DFT results

formula; theory; remark; result
melt-quenched amorphous HfO2–La2O3–Al2O3–Y2O3 (47.3 mol% HfO2, 22.1 mol% La2O3, 20.6 mol% Al2O3, 9.9 mol% Y2O3); r2SCAN with HSE06's shift; a learned potential made the glass; "calculated Tauc gap 5.538 eV; refractive index at 633 nm 1.950"
melt-quenched amorphous Si25Sb7Te68 (at.%); r2SCAN with HSE06's shift; "a learned potential made the glass; this method failed a lab check: Tauc gap, between like materials"; calculated Tauc gap 1.008 eV
melt-quenched amorphous In2O3–ZnO–SnO2–Ga2O3 (35.2 mol% In2O3, 31 mol% ZnO, 28.2 mol% SnO2, 5.6 mol% Ga2O3); r2SCAN with HSE06's shift; a learned potential made the glass; refractive index at 633 nm 2.100
melt-quenched amorphous Ta2O5-Nb2O5 (molar ratio 59:41); r2SCAN+rVV10; "a learned potential made the glass; this method failed its lab check; its conductivities tend to be low"; Allen-Feldman thermal conductivity at 600 K 0.800 W/(m K)
melt-quenched amorphous W56Zr5N39 (at.%); r2SCAN; "a learned potential made the glass; this method failed its lab check"; total thermal conductivity (T = 600 K) 6.34 W/(m K)
melt-quenched amorphous SiO2–ZnO–SrO (58 mol% SiO2, 33 mol% ZnO, 9 mol% SrO); r2SCAN+rVV10; "a learned potential made the glass; this method failed its lab check; its conductivities tend to be low"; "Allen-Feldman thermal conductivity at 100 K 0.367 W/(m K); Allen-Feldman thermal conductivity at 150 K 0.475 W/(m K); Allen-Feldman thermal conductivity at 200 K 0.547 W/(m K); Allen-Feldman thermal conductivity at 250 K 0.599 W/(m K); Allen-Feldman thermal conductivity at 400 K 0.694 W/(m K); Allen-Feldman thermal conductivity at 500 K 0.729 W/(m K)"
melt-quenched amorphous Al0.45Si0.39Hf0.16O0.83N0.63; r2SCAN+rVV10; a learned potential made the glass; "material density 4.361 g cm⁻³; Young's modulus 178.307 GPa; avg. CN of cations 4.506; average bond distance 1.859 Å; formation energy per atom -2.322 eV/atom"
melt-quenched amorphous Ge30Te11.2S58.8 (at.%); a learned potential; -; "mass density ρ_m 2.932 g cm⁻³; number density n 32.137 atoms/nm³; average coordination number Z 2.616"